Computed values

According to PBE+D3(BJ), monoclinic Bi2Sb2S3Te3 in Cm (+1.5% uniaxial deformation along [010]) has a volume of 28.8 Å3/atom.
According to DFT (PBE), monoclinic Pb2SeTe in P2/m (P4/mmm site ordering) has a relative energy E_rel (reference: Pm ordering) of 21.98 meV/atom.
At the DFT-LDA level, monoclinic In8As5Sb3 in Pm ((100) in-plane biaxial strain of +1.5%) shows a theoretical E_gap of 0.00 eV.
According to SevenNet-l3i5+D3(BJ) (machine-learned potential), Bi2Sb4SeTe8 in Cm (remark: without LO-TO splitting) has a maximum zone-center phonon frequency (no LO-TO splitting) of 165 cm⁻¹.